| Compound | Symmetry | System | Theory | Result |
|---|---|---|---|---|
| ordered Sr<sub>0.5</sub>Ca<sub>0.5</sub>As | P-62m, hexagonal | - | r2SCAN+rVV10 | r2SCAN BTE mean free path Λ<sub>50</sub> at 50% thermal conductivity accumulation at 300 K 40.8 nm; κ<sub>L</sub> (avg., isotopically pure, 300 K, r2SCAN-BTE) 4.20 W m-1 K-1; relative weight of four-phonon processes in the scattering of heat-conducting phonons at 300 K (r2SCAN Boltzmann transport) 5 %; largest eigenvalue of κ<sub>lat</sub> (r2SCAN, phonon BTE, T = 300 K) 4.20 W m-1 K-1; r²SCAN+vdW ratio κ<sub>ph</sub>(50 nm grains)/κ<sub>ph</sub>(bulk) at 300 K 51 % |
| Cs<sub>2</sub>Ni<sub>3</sub>S<sub>4</sub> | P6<sub>3</sub>/mmc, hexagonal | - | r2SCAN+rVV10 | r2SCAN BTE mean free path Λ<sub>50</sub> at 50% thermal conductivity accumulation at 300 K 25.2 nm; κ<sub>L</sub> (avg., isotopically pure, 300 K, r2SCAN-BTE) 3.26 W m-1 K-1; relative weight of four-phonon processes in the scattering of heat-conducting phonons at 300 K (r2SCAN Boltzmann transport) 8 %; largest eigenvalue of κ<sub>lat</sub> (r2SCAN, phonon BTE, T = 300 K) 4.36 W m-1 K-1 |
| Ca3Rh(CN)3 | P63/m | temperature: 300 | r²SCAN | r2SCAN BTE mean free path Λ<sub>50</sub> at 50% thermal conductivity accumulation at 300 K 15.8 nm |
| arsenopyrite-type RuSbTe | - | temperature: 300 | r²SCAN | r2SCAN BTE mean free path Λ<sub>50</sub> at 50% thermal conductivity accumulation at 300 K 88.0 nm |
| La<sub>2</sub>O<sub>2</sub>Se | P-3m1, trigonal | temperature: 300 | r²SCAN | r2SCAN BTE mean free path Λ<sub>50</sub> at 50% thermal conductivity accumulation at 300 K 41.7 nm |
| Zn3PICl2 | Pm | - | r2SCAN+rVV10 | r2SCAN BTE mean free path Λ<sub>50</sub> at 50% thermal conductivity accumulation at 300 K 26.0 nm; κ<sub>L</sub> (avg., isotopically pure, 300 K, r2SCAN-BTE) 1.90 W m-1 K-1; relative weight of four-phonon processes in the scattering of heat-conducting phonons at 300 K (r2SCAN Boltzmann transport) 17 %; largest eigenvalue of κ<sub>lat</sub> (r2SCAN, phonon BTE, T = 300 K) 2.21 W m-1 K-1 |
| α-PbO2-type CaCl<sub>2</sub> | - | - | r2SCAN+rVV10 | r2SCAN BTE mean free path Λ<sub>50</sub> at 50% thermal conductivity accumulation at 300 K 5.5 nm; κ<sub>L</sub> (avg., isotopically pure, 300 K, r2SCAN-BTE) 1.96 W m-1 K-1; relative weight of four-phonon processes in the scattering of heat-conducting phonons at 300 K (r2SCAN Boltzmann transport) 18 %; largest eigenvalue of κ<sub>lat</sub> (r2SCAN, phonon BTE, T = 300 K) 2.12 W m-1 K-1 |
| Hg<sub>2</sub>GeSe<sub>4</sub> | I-4, tetragonal | - | r2SCAN+rVV10 | r2SCAN BTE mean free path Λ<sub>50</sub> at 50% thermal conductivity accumulation at 300 K 64.5 nm; κ<sub>L</sub> (avg., isotopically pure, 300 K, r2SCAN-BTE) 1.11 W m-1 K-1; relative weight of four-phonon processes in the scattering of heat-conducting phonons at 300 K (r2SCAN Boltzmann transport) 18 %; largest eigenvalue of κ<sub>lat</sub> (r2SCAN, phonon BTE, T = 300 K) 1.19 W m-1 K-1 |